DFT results

GGA-PBEsol gives LuFe₂ (space group No. 194) a lattice constant a of 4.952 Å and a lattice constant c of 8.085 Å.
LDA gives a sheet of InGaSeTe (space group P63mc) (2 layers) (remark: doubtful) an ionization potential of 5.84 eV.
r2SCAN+SOC predicts that Ga substituting for Pb (site 1 of 3) in Pb3Sn2Se4Te (space group Cm) (1 in 9) has a theoretical gap between filled and empty levels of 0.000 eV.
r2SCAN+D3(BJ)+SOC gives the (11-20) surface of Al2AsSb (space group P3m1) (10.4 Å film) an ionization potential of 5.15 eV.
GGA-PBEsol predicts that Co3Ni (space group I4/mmm) has a lattice constant a of 3.480 Å, a lattice constant c of 6.873 Å, a density of 9.396 g/cm³, a mean distance to the nearest neighbour of 2.445 Å and a shortest distance between two atoms of 2.445 Å.
PET-OMAD-S (machine-learned potential) gives Ba4SeSTe2 (space group Pmm2) a formation energy of -1.89 eV/atom.
r²SCAN predicts that substitutional chlorine on the oxygen site (4-fold site) in RbScSe₂O₆ (space group No. 186) (1 of 24 replaced) has a substitution energy of 1.68 eV.
MACE-MPA-0 (machine-learned potential) gives a neutral Bi interstitial in La6GeBi2Te3 (space group C2/m) (36-atom cell, from the pure elements) a formation energy of 1.62 eV.
GGA-PBEsol gives the BeHgS₂ (010) surface (space group No. 31) (15.3 Å thin film) an ionization potential of 5.46 eV.
GGA-PBEsol gives substitutional lutetium on the niobium site in 211 MAX phase Nb₂AlC (1 of 16 replaced) a substitution energy of 0.44 eV.
r2SCAN+SOC predicts that the CuZnBi (110) surface (space group No. 216) (10.9 Å thin film) has a work function of 4.27 eV.
HSEsol+SOC gives substitutional bismuth on the silicon site in γ-Nb₅Si₃ (16.7% Bi-doped) (remark: doubtful: the average over energy may be far from the value at the Fermi level itself, and can even change the other way) a density of states within about 0.4 eV of the Fermi level of 0.420 states/eV per atom.
r²SCAN gives substitutional tellurium on the phosphorus site in Ni₈In₂P (space group No. 123) (1 of 4 replaced) a lattice constant a of 3.707 Å, a lattice constant c of 10.09 Å, a mean distance from the doped site to its 8 nearest neighbours of 2.421 Å and a change in volume per atom of 2.470 %.
HSE predicts that Cd2ZnSeTe2 (space group I-4m2) has a theoretical widest gap near the Fermi level of 1.490 eV and a theoretical gap between filled and empty levels of 1.490 eV.
WC predicts that the Ir₄RhAl₅ (110) surface (space group No. 123) (8.5 Å thin film) (remark: doubtful: it includes the strain energy of another functional's geometry) has a surface energy of 2.10 J/m2.
r²SCAN predicts that the B₃N₂P (100) surface (space group No. 119) (8.3 Å thin film) has a mean distance to the nearest neighbour of 1.603 Å, a distance between the film's outermost nuclei of 7.599 Å and a shortest distance between two atoms of 1.502 Å.